| Compound | Symmetry | Case | Theory | Remark | Result |
|---|---|---|---|---|---|
| cubic NpCo2 | Fd-3m | neutral missing Co atom, 24-atom supercell, Np-rich conditions | LDA | doubtful: it includes the strain energy of another functional's geometry | defect formation enthalpy ΔH_f 1.26 eV |
| orthorhombic Co3Ga2Ge | Cmmm | neutral missing Ge atom, simulation box of 24 atoms | PBEsol | - | density of states N(E) averaged over approximately E_F ± 0.4 eV 0.663 states/eV per atom; spin polarisation in the vicinity of the Fermi level 2.13 %; largest local spin magnetic moment μ_spin 0.045 μ_B |
| trigonal Zr3Ni4Si2 | P31m | - | PBEsol | - | density of states N(E) averaged over approximately E_F ± 0.4 eV 0.796 states/eV per atom |
| orthorhombic Mo2IrPt5 | Amm2 | - | LDA | doubtful: it includes the strain energy of another functional's geometry | enthalpy of mixing ΔH_mix from the P63/mmc end members MoIr3 and MoPt3 33.50 meV/atom |
| cubic BaSrPdAg | F-43m | Cd-on-Ag substitution, substitution level 1/8 | HSE06 | - | density of states N(E) averaged over approximately E_F ± 0.4 eV 0.499 states/eV per atom |
| tetragonal SrCaSi4 | I-4m2 | Mg-on-Ca substitution, substitution level 1/5 | PET-OMat-S (machine-learned potential) | - | energy of substitution 1.81 eV |
| trigonal MgCdZn4S6 | P3m1 | neutral missing S atom (site 4 of 6), relative to the pure elements, supercell of 36 atoms | BLYP | doubtful: it includes the strain energy of another functional's geometry | defect formation enthalpy ΔH_f 3.94 eV |
| tetragonal Ga2SiS | I-42d | (110) slab, 5.9 Å thick | BEEF-vdW | - | VBM depth below vacuum 5.31 eV |
| tetragonal YPd2Zn4 | P42/mnm | (100) slab, 11.0 Å thick | PBEsol | - | surface energy γ 1.65 J m-2 |
| orthorhombic Y2InN | Cmcm | (001) slab, 7.2 Å thick | TM | - | work function 3.09 eV |
| rhombohedral HfTa2NbC4 | R3m | Pb-on-Hf substitution, substitution level 1/4 | r2SCAN+rVV10 | - | density of states N(E) averaged over approximately E_F ± 0.4 eV 0.308 states/eV per atom |
| tetragonal Hf2Pd9Bi | P4/mmm | neutral C interstitial, relative to the pure elements, supercell of 24 atoms | r2SCAN | - | defect formation enthalpy ΔH_f 2.72 eV |
| Y2BiO2 | I4/mmm | - | PBEsol | - | density of states N(E) averaged over approximately E_F ± 0.4 eV 0.122 states/eV per atom |
| tetragonal TaNb2W3 | P4/mmm | (110) slab, 6.8 Å thick | r2SCAN | - | ⟨d_NN⟩ 2.761 Å; vertical distance between the film's topmost and bottommost nuclei 4.564 Å; minimum nearest-neighbour distance 2.737 Å |
| InTaOBr4 | C2 | - | PBEsol | - | calculated band-gap energy 0.83 eV |
| Pb2CdSeTe2 | Imm2 | (010) surface, 9.3 Å film | HSE06 | - | EA 3.81 eV |
| monoclinic MgCd3Zn2Te2Se4 | Cm | - | MACE-MPA-0 (machine-learned potential) | - | K_0 42 GPa |
| tetragonal Ba3Mg4La | P4/mmm | (110) slab, 14.6 Å thick | r2SCAN | - | density of states N(E) averaged over approximately E_F ± 0.2 eV 1.068 states/eV per atom |
| monoclinic ScOF | P21/c | (010) slab, 10.2 Å thick | HSE06 | - | VBM depth below vacuum 4.66 eV |
| trigonal SnGe4Si | P3m1 | As-on-Ge substitution (next to 1 Si and 3 Sn), substitution level 1/16 | r2SCAN | - | unit-cell parameter a 4.112 Å; lattice parameter c 10.02 Å; mean distance between the dopant and its 4 nearest neighbours 2.586 Å; per-atom volume change ΔV/V_0 0.911 % |
| Mg3VRh4 | R-3m | Au substituting for Rh (next to 7 Mg, 6 Rh and 1 V), 1 in 16 | OFR2 | - | density of states N(E) averaged over approximately E_F ± 0.4 eV 0.452 states/eV per atom |
| Ti3Cu4Al2 | P-3m1 | (11-20) surface, 6.4 Å film | SevenNet-l3i5 (machine-learned potential) | - | surface energy γ 1.49 J m-2 |
| tetragonal HfCo2B2 | I4/mmm | Rh-on-Co substitution, doped with 25% rhodium | TM | - | density of states N(E) averaged over approximately E_F ± 0.4 eV 0.411 states/eV per atom |
| tetragonal SrAgTeF | P4/nmm | (100) slab, 8.6 Å thick | HISS | - | calculated lowest direct band-gap energy E_dir 1.763 eV |
| trigonal Ga5AlP2Sb4 | P3m1 | - | HISS | - | calculated max. energy gap near E_F 0.220 eV; calculated ε(lowest unoccupied) − ε(highest occupied) 0.220 eV |
| tetragonal YRuSi | P4/nmm | - | rMS-RPBEl | - | density of states N(E) averaged over approximately E_F ± 0.4 eV 0.600 states/eV per atom |
| hexagonal Ti2Si3 | P63/mmc | neutral missing Ti atom, simulation box of 40 atoms | r2SCAN | - | density of states N(E) averaged over approximately E_F ± 0.4 eV 0.491 states/eV per atom |
| tetragonal MoRu3Si2 | P4/mmm | (110) slab, 8.1 Å thick | PBEsol | - | work function 4.85 eV |
| La2Pt4Al3Si | C222 | - | MGGAC | - | density of states N(E) averaged over approximately E_F ± 0.4 eV 0.534 states/eV per atom |
| M-type LuTaO4 | - | P-on-O substitution (4-fold site), doped with 6.25% phosphorus | HSE06 | - | calculated max. energy gap near E_F 1.702 eV; calculated ε(lowest unoccupied) − ε(highest occupied) 1.632 eV; total magnetization of the cell 1 μ_B; largest local spin magnetic moment μ_spin 0.481 μ_B |
| triclinic SnBGe10 | P1 | two widely spaced dopants | PBEsol | doubtful | pair interaction energy (negative = attractive) 0.112 eV |
| tetragonal K2CdGeSe4 | I-42m | (001) slab, 10.2 Å thick | HSE06 | - | EA 5.12 eV |